Simulation summary

In-Ga-Zn oxide (amorphous, 1:1:2 metal atomic ratio), O atom (bonded to 1 Ga and 2 Zn at 1.80 to 1.92 Å), pristine structure from quench run 8 by r²SCAN (remark: such values missed their lab check; a learned potential made the glass) → C_Q (e²qQ/h) of ¹⁷O 4.77 MHz, η (EFG) 0.34
In$_2$O$_3$ in the amorphous phase, O atom (bonded to 4 In at 2.20 to 2.34 Å), pristine structure from quench run 6 by r²SCAN (remark: such values missed their lab check; a learned potential made the glass) → C_Q (e²qQ/h) of ¹⁷O -1.04 MHz, η (EFG) 0.56